According to an optimally tuned hybrid, CaMgO2 (R-3m) has a computed bandgap of 7.25 eV.
At the DFT (r2SCAN) level, a (111)-oriented surface of inverse perovskite InLa3O shows a work function of 3.16 eV.
According to r²SCANh, Ta2Lu3NaRb4O12 (C2) has a computed Eg^dir of 4.96 eV, a crystallographic density Dx of 6.54 g/cm³ and a signed distance to the hull of all other phases (positive above) of 38 meV atom⁻¹.
According to r²SCAN+DMFT at 600 K, paramagnetic, AlMoB2O6 (R-3) (double counting: following, kelvin: 600) has a largest long-time local moment (z component, paramagnetic DMFT) of 2.88 μB and a largest DMFT instantaneous local moment m_inst along the spin quantisation axis of 3.02 μB.
At the DFT (r2SCAN) level, zinc indium aluminum oxide (ZnInAlO4) (Cmcm) shows a shear elastic modulus of 70 GPa and an E-modulus of 185 GPa.
At the the Boltzmann equation for a metal (r²SCAN, scaled by Ziman's formula, with PBEsol's spin-orbit correction) level, strontium zirconium antimonide (SrZrSb) (P4/nmm) (spin-orbit: if heavy) shows a Ziman resistivity ρe-ph at T = 77 K (r²SCAN plus SOC correction, if any) of 6.04 μΩ·cm.
At the r²SCAN+rVV10 level, strontium magnesium antimonide (Sr2Mg2Sb3) (C2/m) shows a crystallographic density Dx of 4.49 g/cm³, a signed distance to the hull of all other phases (positive above) of 15 meV atom⁻¹ and a cohesive energy of 3.25 eV/atom.
At the DFT (r2SCAN) level, zirconium niobium nitride (ZrNbN) (P4/nmm) shows a crystallographic density Dx of 7.58 g/cm³, a signed distance to the hull of all other phases (positive above) of 41 meV atom⁻¹, a cohesive energy of 6.88 eV/atom and a DOS(EF) of 0.46 per eV per atom.
According to DFT (r2SCAN), a (110)-oriented surface of Sc5SiSe4 (I4/m) has a surface formation energy of 0.73 J/m².
At the r²SCAN+rVV10 level, yttrium bismuth oxide (Y2BiO2) (Cmce) shows a net magnetic moment μ of 0.00 μB/atom.
According to r²SCAN+rVV10, a (103)-oriented surface of bismuth antimonide (Bi2Sb) (I4/mmm) has a surface formation energy of 0.40 J/m².
At the DFT (r2SCAN) level, Mg3Bi2 intermetallic (Ia-3) shows a volume of 31.4 Å^3/atom.
According to DFT (r2SCAN), Hf3Ti intermetallic (P-6m2) has an enthalpy of formation of 0.03 eV/atom.
At the DFT (r2SCAN) level, a (101)-oriented surface of ytterbium tantalum oxide (YbTa2O6) (Pnma) shows a surface formation energy of 1.21 J/m².
According to DD-r²SCANH with spin-orbit coupling, Li2GeSe3 (Imm2) has an excess of the smallest direct bandgap over the fundamental bandgap at the DD-r2SCANH level of 0.08 eV.
According to r²SCAN, with independent particles, Al8Cu3Mn6Cr2Si10 (I4/mmm) has a film extinction coefficient at 365 nm of 2.38 and a film refractive index at 365 nm of 3.93.
At the DFT (r2SCAN) level, BaAgTiSbO6 (F-43m) shows a bulk elastic modulus of 183 GPa.
According to DFT (r2SCAN), Re4W3Al4NaO27 (Pc) has a volume-normalized absorption cross-section of a small spherical particle in water, averaged over λ = 400–700 nm of 11.1 μm² per μm³.
At the DFT (r2SCAN) level, monoclinic NbGdO4 shows a crystallographic density Dx of 6.85 g/cm³, a signed distance to the hull of all other phases (positive above) of -113 meV atom⁻¹ and a cohesive energy of 7.05 eV/atom.
At the r²SCAN+rVV10 level, lanthanum iridium carbide (LaIrC2) (P4_1) shows a computed bandgap of 0.00 eV.
At the r²SCAN+rVV10 level, indium gallium selenide (InGa3Se4) (P6_3mc) shows a volume of 25.7 Å^3/atom.
At the the Bethe-Salpeter equation (on r²SCAN's bands, from G0W0's gap) level, sodium magnesium niobium oxide (Na2MgNb4O8) (R-3m) (gap: G0W0) shows a computed excitation energy of the lowest bright exciton (using the G0W0 quasiparticle gap) of 2.33 eV.
According to r²SCAN+U, a (10-14)-oriented surface of magnesium iron palladium oxide (MgFe2PdO6) (R3) (remark: may be polar) has a surface formation energy of 1.48 J/m².
At the G0W0 from r²SCAN level, Zn2GaAl3 (P-3m1) shows an inelastic lifetime τ of 2 eV electrons in the G0W0 approximation of 13.7 fs, a G₀W₀ IMFP for 2 eV electrons of 20.6 nm, a G₀W₀ IMFP for 5 eV electrons of 4.5 nm, a τh at 2 eV (G₀W₀) of 12.7 fs and an inelastic scattering length of holes at 2 eV in the G0W0 approximation of 16.1 nm.
According to DFT (r2SCAN), Nb2TaCs3O6F6 (Pc) has a computed bandgap of 3.06 eV.
According to DFT (r2SCAN), Sr7Ag3 (P63mc) has a crystallographic density Dx of 3.82 g/cm³ and a cohesive energy of 2.29 eV/atom.
According to r²SCANh, ZnAlON (Pna21) has a computed Eg^dir of 3.49 eV and a crystallographic density Dx of 4.62 g/cm³.
At the r²SCAN+D4 level, Ge2SiAs (R-3) shows a shear elastic modulus of 44 GPa and an E-modulus of 106 GPa.
According to DFT (r2SCAN), ZrTi (Pmma) has a net magnetic moment μ of 0.00 μB/atom.
At the r²SCANh level, Ba4Ti4CN2F22 (P-1) shows an ε∞ of 2.69, a frequency of the lowest-lying optic mode at the zone centre of 33 cm⁻¹ and a maximum phonon frequency ω_max at Γ (with NAC) of 2243 cm⁻¹.
According to HSEsol, manganese gallium aluminum silicide (Mn2GaAlSi2) (P4mm) has a computed Eg^dir of 2.02 eV, a computed energy gap including spin-orbit interaction of 1.53 eV and a signed distance to the hull of all other phases (positive above) of 126 meV atom⁻¹.
According to r²SCAN+rVV10 with the gap of HSE06, with independent particles, stibiotantalite (TaSbO4) has a film extinction coefficient at 193 nm of 1.45 and a film refractive index at 193 nm of 2.48.